Task: estimate the r2SCAN result for Pt2TaGa (space group P4/mmm).
Answer: interband ε2 (0.5 eV) 48, interband ε2 (0.75 eV) 40, interband ε2 (1 eV) 36, interband ε2 (1.25 eV) 29, interband ε2 (1.5 eV) 22 and interband ε2 (2 eV) 16

Q: What does r2SCAN give for YPtSi (space group I41md)?
A: The interband ε2 (3 eV) is 6.3 and the interband ε2 (5 eV) is 8.9.